Calculated properties

With r²SCAN, we obtain for Tb2MgGe3 (Pnma) (remark: 4f moments left out) a magnetization M of 0.0 μB per atom.
Calculations on NaV2O4 (Pmmn, No. 59) with Meep, on r2SCAN+U with the gap of HSE06 yield a 248 nm extinction ratio as a wire-grid polarizer of 7.2 dB and a WGP transmittance at 248 nm of 77 %.